Task: estimate the DFT (PBE) result for the (0 0 1) face of B20-type manganese monogermanide (9.5 Å film).
Answer: surface formation energy 1.3 J/m²

Q: What does DFT (PBE) give for the (10-10) face of wurtzite cadmium sulfide [P6_3mc, #186] (14.5 Å film)?
A: The EA is 4.6 eV.
Experiment gives CdS (P63mc) an electron affinity of 4.5 eV.

Task: estimate the DFT (PBEsol) result for hexagonal Co3Si [P6_3/mmc, #194].
Answer: volume per atom 10 Å^3/atom

Task: estimate the DFT (PBE) result for the (11-20) surface of CoPd [R-3m] (5.4 Å film).
Answer: mean distance to the closest neighbouring atom 2.468 Å, separation of the film's two opposite outermost atomic planes 4.128 Å and closest atom–atom distance 2.376 Å

Task: estimate the DFT (PBEsol) result for the (11-20) face of hexagonal TiNbAlC [P-6m2, #187] (7.6 Å film).
Answer: surface formation energy 2.8 J/m²

Q: What does HSEsol give for the (11-20) surface of CuYOS [R3m] (7.6 Å film)?
A: The ionization potential is 4.9 eV.

Q: What does DFT (PBEsol) give for a (0001) film of CaMg2Sb2 (about 8 Å thick, with Zn for the outermost Mg)?
A: The mean distance to the closest neighbouring atom is 2.811 Å and the minimum distance d_min from a substitution site to any atom in the rest of the slab is 2.681 Å.

Task: estimate the PET-OMat-S (machine-learned potential) result for Ti3Zr2N5 [C2/m].
Answer: Debye temperature (elastic) 701.2 K

Task: estimate the DFT (PBEsol) result for the (0 0 1) face of cubic FeRu [Fd-3m, #227] (7.3 Å film) (remark: not the ground state).
Answer: magnetization M 1.0 μB per atom

Q: What does DFT (PBEsol) give for zinc-blende SiGe?
A: The volume per atom is 22 Å^3/atom.

Task: estimate the DFT (PBE) result for B2 TiRu [Pm-3m, #221].
Answer: electronic density of states near the Fermi level (within about 0.4 eV) 0.295 states/eV per atom

Q: What does DFT (PBE) give for vanadium replacing W in rhombohedral WSiC2 [R3m, #160] (1 in 7)?
A: The electronic density of states near the Fermi level (within about 0.4 eV) is 0.405 states/eV per atom.

Task: estimate the r2SCAN meta-GGA result for VWSi4 [C2/m].
Answer: volume per atom 13 Å^3/atom

Task: estimate the DFT (PBE) result for the (1 0 0) face of orthorhombic WMoN2 [Imm2, #44] (4.3 Å film).
Answer: electronic density of states near the Fermi level (within about 0.2 eV) 0.692 states/eV per atom

Task: estimate the rev-vdW-DF2 result for the Fe_W defect (site 2 of 4) in trigonal W4SeTe7 [P3m1, #156] (1 in 12).
Answer: lattice parameter a 3.519 Å, c 27.70 Å, avg. dopant–NN distance (6 neighbors) 2.569 Å and atomic volume change ΔΩ/Ω0 -0.247 %

Task: estimate the MS2 result for orthorhombic Sn2SiGeO8 [Immm, #71] (remark: doubtful: it includes the strain energy of another functional's geometry).
Answer: formation energy referenced to the Cmmm phases of SnGeO4 and SnSiO4 3.314 meV/atom

Q: What does PET-OMat-S (machine-learned potential) give for hexagonal TaNbC2 [P-6m2, #187]?
A: The elastic stiffness coefficient c44 is 59.73 GPa and the isotropic Poisson ratio (VRH) is 0.328.

Task: estimate the PBE+D3(BJ) result for rhombohedral CaNiPI [R3m, #160].
Answer: electronic density of states near the Fermi level (within about 0.2 eV) 0.809 states/eV per atom, degree of spin polarisation around EF 4.81 % and largest single-site spin moment (m_max) 0.312 μ_B

Task: estimate the DFT (PBE) result for the (100) surface of GeSiO4 [Cmmm] (9.2 Å film).
Answer: ionization potential 7.8 eV

Task: estimate the PET-OMAD-S (machine-learned potential) result for monoclinic CdIn2 [C2/m, #12] (remark: doubtful: it relaxed to a cell whose proportions differ from the given one's by over 8%; without LO-TO splitting).
Answer: highest phonon wavenumber at q = 0 (without LO–TO splitting) 104 1/cm

Task: estimate the DFT-LDA result for monoclinic Mg4Se3Te [Cm, #8].
Answer: calculated bandgap energy 1.9 eV

Task: estimate the DFT (PBEsol) result for C15 ZrV2 [Fd-3m, #227] (remark: doubtful).
Answer: electronic density of states near the Fermi level (within about 0.4 eV) 1.704 states/eV per atom

Q: What does DFT (PBE) give for orthorhombic Lu3Pt3In2Sn [Amm2, #38]?
A: The electronic density of states near the Fermi level (within about 0.4 eV) is 0.460 states/eV per atom.

Task: estimate the DFT (PBEsol) result for monoclinic WMo2Pt6 [C2/m, #12].
Answer: electronic density of states near the Fermi level (within about 0.4 eV) 0.553 states/eV per atom

Q: What does r²SCAN+rVV10 give for a sheet of SnGeBi4Te8 [C2/m] (2 layers)?
A: The ionization potential is 5.2 eV.

Q: What does DFT (PBE) give for monoclinic Ni2PtFe3 [C2/m, #12]?
A: The D_calc is 10.81 g/cm^3, the mean distance to the closest neighbouring atom is 2.564 Å, the lattice parameter a is 4.473 Å, the b lattice parameter is 7.754 Å, the c is 4.502 Å and the conventional-cell β is 109.2 °.

Task: estimate the PET-OMat-S (machine-learned potential) result for orthorhombic SrIn2Al2 [Imm2, #44] (remark: without LO-TO splitting).
Answer: highest phonon wavenumber at q = 0 (without LO–TO splitting) 286 1/cm

Task: estimate the DFT (PBE) result for the Al_Hg defect (site 2 of 3) in trigonal HgZnS2 [P3m1, #156] (1 in 9).
Answer: lattice parameter a 4.022 Å, c 19.99 Å, avg. dopant–NN distance (4 neighbors) 2.290 Å and atomic volume change ΔΩ/Ω0 -0.559 %

Q: What does DFT (PBE) give for Ta substituting for Ti in HfZrTi2Si8 [Cm] (1 in 4)?
A: The electronic density of states near the Fermi level (within about 0.4 eV) is 0.323 states/eV per atom.

Q: What does DFT (PBEsol) give for rhombohedral LiBiO3 (lithium bismuthate) [R-3c, #167]?
A: The volume per atom is 12 Å^3/atom.

Task: estimate the MACE-MPA-0+D3(BJ) (machine-learned potential) result for a nanosheet of monoclinic Hf2TiS6 [C2/m, #12] (1 layer).
Answer: cleavage energy Ecl 0.4 J/m²

Q: What does PET-OMat-S (machine-learned potential) give for the (11-20) surface of Cr2NCl [P3m1] (7.8 Å film)?
A: The surface formation energy is 0.6 J/m².